DFT results

crystal	space group	case	functional	remark	result
few-layer WSe2 (5 layers, AbA BaB AcA CbC BcB stacking order)	-	bottom-up stacking notation, uppercase anions	optB86b-vdW	not checked against measurements	lattice constant (fixed at the lone layer's) 3.297 Å; interlayer binding energy (per interface) 25.13 meV/Å²; electrostatic potential step (vacuum above minus below) -101.6 mV; out-of-plane 2D polarization (positive upward) -0.900 pC/m
Σ13 (320)[001] symmetric tilt grain boundary in rock-salt MgO	-	-	HSE06	not checked against measurements	grain boundary energy 1.755 J/m²
amorphous SiO2 surface with an OH density of 4.1 nm⁻²	-	reaction C8H11O2Si* + H* → C6H6 + C2H6O2Si* at a full inhibitor layer of trimethoxy(phenyl)silane (bound by SiPh(OMe)3 + H* → SiC8H11O2* + CH4O; 2.1 per nm²), surface cell area 1.45 nm²	transition-state theory on r2SCAN+rVV10	this method missed its lab check on layers' densities and losses; one patch of a glass that a learned potential made; the slab has a lower form	log10 of the net rate per site in s⁻¹, ignoring competing reactions (150 °C) -8.0; log10 of the net rate per site in s⁻¹, ignoring competing reactions (250 °C) -4.1; log10 of the net rate per site in s⁻¹, ignoring competing reactions (350 °C) -1.4; log10 of the net rate per site in s⁻¹, ignoring competing reactions (450 °C) 0.5
Si0.5Ge0.5(100)-(2×1) slab with every dimer atom bonded to a single H	-	etch step (*Ge)2SiF2 + HF(g) + H2O(g) → (*Ge)SiF3 + *GeH + H2O(g) (HF breaking the Si-Ge back bond, with H2O as the proton's relay; once the site has reacted with 1 HF), Si site with initial d(Si–F) = 1.60, 1.60 Å and d(Si–Ge) = 2.37, 2.37 Å, 1.22 nm² supercell	r2SCAN+rVV10	one random arrangement of the alloy	length of the new Si-F bond in the product 1.59 Å; length of the new Ge-H bond in the product 1.54 Å
pristine wurtzite ZnO(10-10)	-	O atom (in ClMoO2; bonded to Mo) of the adsorbed product of the step MoO2Cl2 → MoO2Cl* + Cl*, adsorption density 0.75 nm⁻²	r2SCAN on r2SCAN+rVV10 geometries	the product may have lower forms	Bader charge of O (ground state) -0.72 e
Al(CH3)Br2 adsorbed on Al-terminated γ-TiAl(110)	-	-	rev-vdW-DF2	this method missed its lab check; some starts fell apart, so it may be short-lived	adsorption energy (negative if bound) -1.80 eV; formation energy (against Al(s), HBr(g), CH4(g) and H2(g)) -3.31 eV
SrCd2	Imma	relaxed using the r2SCAN functional, a the shortest axis and c the longest	HSE06	-	ballistic conductance per area (across the (111) plane) 0.382 ×10¹⁵ S/m²
amorphous InGaZnO4 of low density (5.53 g/cm³)	-	O atom (bonded to 3 In; 2.90 Å from the defect) at interstitial H (charge -1; as H on metal; nearest metals In at 1.9 Å, In at 2.3 Å, Ga at 3.2 Å, In at 3.2 Å and In at 3.3 Å)	HSE06 on r2SCAN geometries	such values missed their lab check; a learned potential made the glass; usually not the lowest form at this charge	quadrupole coupling C_Q of ¹⁷O 5.63 MHz
Ag adatom on freestanding pristine 1H-WSe2 monolayer, biaxially stretched by 2%	-	-	r2SCAN+rVV10	this method missed its lab check	binding energy (at its deepest site, against the free atom, positive if bound) 0.72 eV; energy relative to the free atom (at the transition state for passing through) 2.52 eV; energy relative to bulk Ag (at its deepest site) 2.44 eV; energy relative to bulk Ag (at the transition state for passing through) 5.69 eV
model native oxide of Cu: Cu2O(100), bridging OH coverage 5.6 per nm²	-	reaction O-H* + Hf(OtBu)4 → O-Hf(OtBu)3* + tBuOH (Hf(OtBu)4 = tetrakis(tert-butoxo)hafnium), surface cell area 1.43 nm², p = 10 Pa	transition-state theory on HSE06-D3(BJ)//r2SCAN+rVV10	r2SCAN+rVV10 missed its lab check on sticking probabilities; crowded by its periodic images; includes a rearrangement of the surface	Arrhenius activation energy of the reaction from the adsorbed state (250 °C) 0.25 eV; log10 of the rate constant of the reaction from the adsorbed state in s⁻¹ (250 °C) 10.9
aqueous-phase [Pt(OH)3(H2O)3]+	-	octahedral coordination, spin singlet	B3LYP-D4/C-PCM with 12 explicit outer waters	-	mean bond length from Pt to hydroxide 1.984 Å; mean bond length from Pt to water 2.064 Å; mean number of hydrogen bonds donated to the outer waters 8; mean number of hydrogen bonds accepted from the outer waters 5
hexagonal-phase La2O3(0001) hydroxylated to 10.0 OH groups/nm²	-	inhibitor layer of aniline (bound by aniline + OH* → C6H6N* + H2O), surface cell area 1.20 nm²	r2SCAN+rVV10	this method missed its lab check on layers' densities and losses; sensitive to the site; the full layer is unfavourable at 200 °C and 100 Pa; the slab has a lower form	saturation coverage (until sites run out or further molecules gain over 0.6 eV less than the first) 3.3 molecules per nm²
cleavage of the B–O bond in the [BF(OH)2-OH]⁻ anion by aqueous HF	-	plus 3 explicit H2O, etchant conc. 1 M, proceeding directly with no adduct on a path other than the lowest found	DLPNO-CCSD(T)/CBS//B3LYP-D4 plus ωB97M-V/SMD solvation	this method missed its lab check	Gibbs energy barrier at 25 °C (largest rise from the reactants or any minimum reached first) 70.1 kJ/mol
clean α-MoO3(010)	-	ligand transfer O* + CF4 → O-CF3* + F*, which hands F to a top Mo atom (originally bonded to 6 O), 1.29 nm² supercell	RPBE//r2SCAN+rVV10	not checked against measurements; the slab may be too thin	adsorption energy before reaction (negative if bound) 0.29 eV; reaction energy (from the separated reactants to the product) 1.32 eV
gaseous aluminium trifluoride (AlF3)	-	Al atom (bonded to 3 F), isolated gas-phase molecule	HSE06 ΔSCF on r2SCAN+rVV10 geometries	its lab check passed, but lacked some of these elements	core-level Al 2p3/2 binding-energy shift (relative to Al bonded to 3 Cl in gaseous AlCl3) 0.97 eV
an isolated pair of neutral Li and Tl atoms	-	lowest electronic state found, relative to the separate atoms	scalar-relativistic ωB97M-V	not checked against measurements	interaction energy (0.4 Å apart) 780.7 eV; interaction energy (0.45 Å apart) 564.1 eV; interaction energy (0.5 Å apart) 417.5 eV; interaction energy (0.6 Å apart) 243.5 eV
the reaction N(CH3)3* → CH3N(CH2)CH3* + H* on Al/Rh-terminated RhAl(110)	-	-	rev-vdW-DF2	this method missed its lab check	activation barrier from the adsorbed reactant 0.79 eV; energy of the transition state relative to the gas-phase reactant -0.23 eV
tetragonal (P42/nmc) ZrO2 with La on 6.25% of the cation sites and compensating vacancies on 1.56% of the O sites, with the dopants filling adjacent cation planes in turn, normal to the polar phase's b axis	-	stress-free, Zr30La2O63 cell	r2SCAN+rVV10	the tetragonal cell is distorted, and is tetragonal only on average	density 6.105 g/cm³; effective polar phonon frequency 223 cm-1
clean (100) surface of TiN	-	bis(ethylcyclopentadienyl)ruthenium adsorbed on a full inhibitor layer of chlorotrimethylsilane (bound by SiMe3Cl → SiC3H9* + Cl*; 2.2 per nm²), less one molecule per cell,, surface cell area 1.78 nm²	r2SCAN+rVV10	-	shortest distance from the molecule's C to the surface's Ti 2.75 Å; height of the precursor's Ru above the undisturbed layer's top heavy atom 0.4 Å; net Bader charge of the adsorbed molecule 0.03 e
CN adsorbed on Ir(211)	-	supercell area of 1.09 nm²	optB88-vdW//rev-vdW-DF2	-	mean formation energy per adsorbate (9.1 per nm², against CH4(g), NH3(g) and H2(g)) 2.35 eV; mean formation energy per adsorbate (11.0 per nm², against CH4(g), NH3(g) and H2(g)) 2.55 eV
the gas-phase dissociation BaCl⁺ → Ba⁺ + Cl	-	-	ωB97M-V//ωB97X-D3(BJ)	not checked against measurements	dissociation energy at 0 K 4.93 eV
Th3P4-type La3Te4	-	r2SCAN-optimized geometry	LAK	without dispersion, so weakly bound layers or chains may lie too far apart	mean Fermi velocity 2.61 ×10⁵ m/s
CH3C adsorbed on Mo(111)	-	supercell area of 1.2 nm²	RPBE//rev-vdW-DF2	at best metastable in rev-vdW-DF2	mean formation energy per adsorbate (10.0 per nm², against CH4(g) and H2(g)) 2.61 eV; mean formation energy per adsorbate (10.8 per nm², against CH4(g) and H2(g)) 2.79 eV
N replacing O, plus added F, near the interface of an amorphous Al2O3 layer on amorphous InGaZnO4	-	2.5 Å from interface 1 on the amorphous InGaZnO4 side	HISS	one site in one model; a nearby site is lower; a lower state of another sort isn't counted; includes a wider rearrangement of the stack; not checked against measurements	binding energy (positive if bound) relative to a free F atom (charge +2 before and after) 3.32 eV
initially bare a-HfO2 with 15.1 HCl adsorbed per nm²	-	1.20 nm² supercell	r2SCAN+rVV10	a rebuilt layer, which a real surface needn't reach; from a provisional projection; one patch of a glass that a learned potential made	mean ICOHP of the intact back bonds to O before the modification (surface Hf bonded to 1 Cl of the added atoms) -5.26 eV; mean ICOHP of the intact back bonds to O after the modification (surface Hf bonded to 1 Cl of the added atoms) -4.85 eV
Cu in place of one Mo atom 5.0 Å below the Si-terminated tetragonal MoSi2(112) surface	-	-	r2SCAN+rVV10 on rescaled rev-vdW-DF2 geometries	the same calculation in rev-vdW-DF2 missed its lab check on pure metals	substitution energy (Cu taken from solid Cu, Mo returned to solid Mo) 3.21 eV
L12 YPt3	Pm-3m	r2SCAN structure	LAK + Boltzmann transport with a constant mean free path	the same calculation in r2SCAN missed its lab check	ordinary weak-field Hall coefficient at 295 K (negative if electron-like) 3.01 ×10⁻¹⁰ m³/C
reaction of Co(CO)4(g) with 2 SiHCl3(g) and 2 H2(g) to give CoSi2(s), 4 CO(g) and 6 HCl(g)	-	-	r2SCAN+rVV10//rev-vdW-DF2	this method missed its lab check, putting depositions too far uphill	electronic reaction energy 5.90 eV; reaction free energy with each gas at 1 bar (200 °C) 2.52 eV; reaction free energy with each gas at 1 bar (300 °C) 1.86 eV; reaction free energy with each gas at 1 bar (400 °C) 1.20 eV
NiPd2Te2	Ibam	r²SCAN meta-GGA geometry, axes labelled b, a, c from longest to shortest	r2SCAN + SOC + Boltzmann transport with a constant mean free path	not checked against measurements	transverse orbital magnetoresistance Δρ/ρ (averaged over three axes, with field times mean free path at 100 T nm) 3.8 %; transverse orbital magnetoresistance Δρ/ρ (averaged over three axes, with field times mean free path at 1000 T nm) 73 %; longitudinal orbital magnetoresistance Δρ/ρ (averaged over three axes, with field times mean free path at 100 T nm) 1.4 %; longitudinal orbital magnetoresistance Δρ/ρ (averaged over three axes, with field times mean free path at 1000 T nm) 26 %
aqueous-phase hydrolysis of the Sn-O linkage by water in the Sn(OH)3-OSn(OH)3 cluster representing SnO2	-	model with 2 extra explicit waters, bond hydrolysis in pure water	ωB97M-V/SMD//B3LYP-D4	this method missed its lab check; rough, as its top isn't a saddle; the metal has fewer neighbors than in many solids, so may react far more easily than its film; the metal may hold too few waters; ωB97M-V's barriers on metals are below measured ones; forms with a further bridge, which can be much lower, were left out	gas-phase electronic part of the Gibbs energy barrier at 25 °C 22.6 kJ/mol; continuum solvation part of the Gibbs energy barrier at 25 °C 16.9 kJ/mol; zero-point part of the Gibbs energy barrier at 25 °C 1.7 kJ/mol; thermal enthalpy part of the Gibbs energy barrier at 25 °C -1.8 kJ/mol; entropic (-TΔS) part of the Gibbs energy barrier at 25 °C 3.0 kJ/mol
the aqueous cleavage of the Ge-Si bond of Ge(OSiH3)(SiH3)2-SiH3 (a cluster model of SiGe under its native oxide) by water	-	3 further explicit waters, in pure water, direct path with no adduct	r2SCAN-D4/SMD//B3LYP-D4	this method missed its lab check	Gibbs energy of the reactant complex relative to the separated reactants (25 °C) 20.5 kJ/mol; Gibbs energy of the transition state relative to the separated reactants (Ge-O forms, Ge-Si breaks and H transfer, 25 °C) 157.6 kJ/mol; Gibbs energy of the product complex relative to the separated reactants (25 °C) 6.5 kJ/mol
a-Si2N2O surface with 1.7 NH2 nm⁻², 3.4 OH nm⁻² and 3.4 NH nm⁻²	-	reaction O-H* + MoCl5 → O-MoCl4* + HCl at a full inhibitor layer of (dimethylamino)trimethylsilane (bound by SiMe3(NMe2) + H* → SiC3H9* + C2H7N; 2.5 per nm²), surface cell area 1.18 nm²	rev-vdW-DF2//r2SCAN+rVV10	not checked against measurements; its edge-sharing tetrahedra may be unusually reactive; one patch of a glass that a learned potential made; the slab has a lower form	transition-state energy (relative to the separated reactants) 2.04 eV; activation barrier (from the adsorbed state) 2.58 eV; shift of the transition-state energy by the inhibitor (inhibited less uninhibited surface, each at its best site) 2.76 eV; reaction energy (from the separated reactants to the adsorbed products) 1.56 eV; reaction energy (from the separated reactants to the separated products) 1.20 eV